First-principles data

[DFT-PBEsol] CoPt₂ in I4/mmm, No. 139: formation energy = -0.09 eV atom⁻¹
[MS1] orthorhombic cadmium stannate, point defect Pt_Cd, substituted fraction x = 1/8 (remark: doubtful: it includes the strain energy of another functional's geometry): substitution energy = 2.44 eV